Calculated properties

We ran r2SCAN+rVV10 on an m-Hf0.5Zr0.5O2 (101) slab in vacuum (P21/c, 5 cation layers) (Hf and Zr ordered on alternating planes, unpassivated) (remark: the same calculation in HSE06 missed its lab check; the k-mesh can miss a band edge) and found that its ionisation energy from the bulk band edge (face with the higher vacuum level) is 7.30 eV and its ionization energy from the bulk VBM at the surface with the lower vacuum level is 6.60 eV.

We ran r2SCAN+rVV10 on a free-standing (-111) film of 6 cation layers cut from monoclinic (P21/c) ZrO2 (with 2 H2O taken up on each face per 44 Å² cell) (remark: the same calculation in HSE06 missed its lab check; sensitive to the arrangement of H; the k-mesh can miss a band edge) and found that its ionisation energy I from bulk E_v (mean of top and bottom faces) is 6.62 eV.

We ran r2SCAN+rVV10 on an m-HfO2 (-111) slab in vacuum (P21/c, 5 cation layers) (2 H2O(ads) per side per cell, cell area 44 Å²) (remark: not checked against measurements; sensitive to the arrangement of H; the k-mesh can miss a band edge) and found that its average ionization potential of the two surfaces is 6.52 eV, its electron affinity referenced to the mean vacuum level of the two surfaces is 1.88 eV and its calculated bandgap energy (counting any surface states) is 4.64 eV.